Computed values

compound & symmetry & case & theory & calculated direct gap E$_g$,dir [eV] & expt. \\
\hline
ordered AlP$_{0.25}$As$_{0.75}$ & P$\bar{4}$m2 & - & WC & 1.325 & - \\
HfSiO$_4$ & F$\bar{4}$3m & +2% biaxial (001) strain at constant perpendicular cell length & GW (G0W0 from LDA) & 7.175 & - \\
Hf2S2SeTe & - & sheet, +1% biaxial strain in its plane & WC & 0.819 & - \\
TiO$_2$ & Fd$\bar{3}$m & -2.4% strain along [001], no Poisson relaxation & TPSS & 3.557 & unstrained TiO2 (anatase, I41/amd): smallest direct gap 3.5 eV \\
ordered Ge$_{0.375}$Si$_{0.625}$ & P3m1 & under biaxial strain of -2% in the (0001) plane & GW (G0W0 from PBE) & 1.261 & - \\
In$_2$Ga$_2$S$_3$Se & P3m1 & +1.5% biaxial (0001) strain at constant perpendicular cell length & PBE+D3(BJ) & 0.632 & - \\
Cd$_2$MgS$_2$Se & P3m1 & - & GLLB-SC & 2.239 & - \\
GaAl$_2$P$_3$ & P3m1 & - & DFT-r2SCAN & 2.538 & - \\